Simulation summary

tetragonal Ag4U3O11 (space group P4/mmm) by r²SCAN+U => crystal density 7.26 g/cm^3, energy relative to competing phases 73 meV atom⁻¹, density of states at the Fermi level 0.07 per eV per atom